Computed values

r2SCAN+rVV10 predicts that the etch step (*GeH)(*Si)2SiH + Cl2(g) → (*Si)2SiHCl + *GeHCl (Cl2 breaking the Si-Ge dimer bond) on H-terminated Si₀.₅Ge₀.₅(100)-(2×1) with one H per dimer atom (target Si bound before the step to H at 1.49 Å, Ge at 2.46 Å and two Si neighbours at 2.35 and 2.36 Å, 2.46 Å bond severed, in-plane cell area 1.22 nm²) (remark: one random arrangement of the alloy; the molecule's second half may instead land elsewhere or escape) has a change in outward dipole moment per cell from the initial surface to the adsorbed products of -0.27 e Å.
r2SCAN+rVV10 predicts that the etch step *Ga + *SbH2 + HBr(g) → *Ga-Br + SbH3(g) (HBr turning SbH2 into SbH3; once the site has reacted with 2 HBr) on bare GaSb(110) slab (1.58 nm² surface cell) (remark: the saddle covers only a later part of the step) has a change in outward dipole moment per cell from the initial surface to the transition state of -0.02 e Å.
r2SCAN+rVV10 gives the etch step (*Si)(*SiH)2Si• + CCl4(g) → (*Si)(*SiH)2SiCl + CCl3(g) (the dangling bond taking Cl from CCl4) on H-terminated Si(110) (one H per surface Si atom) (1.25 nm² surface cell) a dipole moment change Δμ_z per cell (z pointing out of the surface, after minus before the step, any volatile product removed) of -0.10 e Å.
r2SCAN+rVV10 gives the reaction WF6 → WF5* + F* (dissociative adsorption) on bare α-quartz SiO2(0001), closed by siloxane bridges (1.44 nm² cell) (remark: another bond may react more easily; may be largely strain) a change in the cell's outward dipole with the products adsorbed, from the surface before the step of -0.33 e Å.
r2SCAN+rVV10 gives the etch step COF2(g) → COF (near the surface, with no covalent bond to it) + F (on 3 Mo) (COF2 breaking its C-F bond) on MoS₂ monolayer in which one upper S atom in 16 is vacant (1.40 nm² surface cell) a change in outward dipole moment per cell from the initial surface to the transition state of 0.02 e Å and a change in outward dipole moment per cell from the initial surface to the adsorbed products of -0.53 e Å.